Calculated properties

Q: What does LAK on r2SCAN geometries give for an In atom (neighbours O at 2.09, 2.10, 2.12, 2.14 and 2.18 Å; nearest metal Zn at 2.94 Å; 5.31 Å from the defect) at an O vacancy holding one H (charge 0; as H on metal; the missing O was bonded to 3 In and 1 Zn; nearest metals In at 1.8 Å, Zn at 2.2 Å, In at 2.5 Å, In at 2.7 Å and In at 2.8 Å) in low-density a-InGaZnO4 model with ρ = 5.53 g·cm⁻³ (remark: not checked against measurements; a learned potential made the glass; it may ionize in a larger cell; the isotropic part lacks core polarization; this form is never the stable one in HSE06)?
A: The isotropic ¹¹⁵In HFCC is 126 MHz, the principal ¹¹⁵In hyperfine coupling constant of least magnitude is 122 MHz, the A_mid(¹¹⁵In) (hyperfine principal value of intermediate magnitude) is 122 MHz and the ¹¹⁵In hyperfine interaction along the principal axis of strongest coupling is 135 MHz.

Task: estimate the r2SCAN+rVV10 result for the band of the rock of CH3 bonded to Si (the 2nd highest in wavenumber of 3 such; one mode per cell) at the reacting site after the step O-H* + SiMe3Cl → O-SiMe2Cl* + CH4 on a-SiO2 surface at a coverage of 4.1 OH/nm² (simulation cell of 1.5 nm²) (remark: such values missed their lab check in r2SCAN+rVV10; one small patch, and a learned potential made the glass; the product may have lower forms).
Answer: harmonic frequency 753 cm^-1 and harmonic frequency ω of the deuterated analog (D for H) 586 cm^-1

Task: estimate the RPBE ΔSCF on r2SCAN+rVV10 geometries result for a C atom (in C3H5O2; bonded to 2 H and 2 C) of reacted EtCOOH (split into C3H5O2 (on Ta) and H (on Ta)) on bare cubic TaN(100), distorted (coverage 0.65 per nm²) (remark: its lab check passed, but had no case like this; the thin slab distorts; the surface is metastable, as it has a lower form; the slab is probably too thin, so it may be 0.4 eV off; other products may be lower; the hole is probably overscreened in this small cell).
Answer: BE(C 1s) relative to the Fermi edge with single-line experimental calibration 286.33 eV

Q: What does r2SCAN on r2SCAN+rVV10 geometries give for an unsupported 6-cation-layer HfO2 (001) slab cleaved from the monoclinic P21/c phase (NH groups replacing surface oxygen one for one, 1 per 26 Å² on each face) (remark: not checked against measurements)?
A: The surface formation energy (mean of both faces, relative to the crystal and free NH3 and H2O at 0 K) is 2.4 J m-2, the E_rel w.r.t. bulk monoclinic P21/c, NH3(g) and H2O(g) at 0 K is 664.3 meV per cation and the formation energy per NH replacing one O of the pristine slab, using NH3 and producing H2O (negative if favorable) is 1.078 eV.

Task: estimate the scalar-relativistic r2SCAN result for an isolated pair of neutral B and Kr atoms (lowest electronic state found, spin-unrestricted).
Answer: total spin squared ⟨S²⟩ at an interatomic distance of 0.4 Å 3.75, total spin squared ⟨S²⟩ at an interatomic distance of 0.45 Å 3.75, total spin squared ⟨S²⟩ at an interatomic distance of 0.5 Å 3.75, total spin squared ⟨S²⟩ at an interatomic distance of 0.6 Å 3.76, total spin squared ⟨S²⟩ at an interatomic distance of 0.7 Å 3.76 and total spin squared ⟨S²⟩ at an interatomic distance of 0.8 Å 0.76

Task: estimate the rev-vdW-DF2//r2SCAN+rVV10 result for the reaction N-H* + Hf(NMe2)4 → N-Hf(NMe2)3* + HNMe2 (Hf(NMe2)4 = tetrakis(dimethylamido)hafnium) on amorphous Si3N4 with surface densities of 4.3 NH2 and 4.3 NH per nm² (supercell area of 1.16 nm²) (remark: r2SCAN+rVV10 missed its lab check on barriers; crowded by its periodic images; its edge-sharing tetrahedra may be unusually reactive; one patch of a glass that a learned potential made; the slab has a lower form).
Answer: TS energy relative to separated reactants -0.63 eV

Q: What does rev-vdW-DF2 give for CHC(O)CO(ads) on Cu(111) (remark: this method missed its lab check)?
A: The formation energy w.r.t. CH4(g) + H2O(g) + H2(g) is 6.28 eV.

Task: estimate the r2SCAN ΔSCF on r2SCAN+rVV10 geometries result for a Zr atom (in C9H17N2Zr; bonded to 2 N and 5 C, and to 3 Ir of the surface) of reacted ZrCp(NMe2)3 (split into C9H17N2Zr (on Ir) and C2H6N (on Ir)) on bare Ir(111) (coverage 0.98 per nm²) (remark: its lab check passed, but had no case like this; its calibration, in a metal, may not carry over; other products may be lower; less sure for a transition metal in a compound).
Answer: BE(Zr 3d5/2) relative to the Fermi edge with single-line experimental calibration 180.08 eV